Calculated properties

formula; space group; method; remark; formation energy [eV/atom]
NaLiZnS₂; I-4m2; PBEsol; -; -1.03
Al4P3; R-3m; r2SCAN+rVV10; doubtful: it includes the strain energy of another functional's geometry; -0.31